Computed values

cadmium metastannate (CdSnO3) (space group Pnma, no. 62), uniaxial strain ε = +0.75% along [010] by PET-OMat-S+D3(BJ) (machine-learned potential) → ΔE vs. the undeformed cell 0.451 meV/atom, σ_uniaxial (tensile > 0) 1.500 GPa
ThNi2Ge2 (space group I4/mmm, no. 139) by LAK (remark: doubtful: it includes the strain energy of another functional's geometry) → E_f -0.6 eV atom⁻¹
MnRh3B2C2 (space group P-6m2), +2.4% uniaxial strain along [0001] by PBE → near-Fermi-level density of states (DOS, window half-width ≈ 0.2 eV) 0.282 states/eV per atom
Li4Au3Cu3Ge2 (space group Cm), +1.2% biaxial strain in the (010) plane by PBE (remark: doubtful) → ΔE vs. the undeformed cell 1.818 meV/atom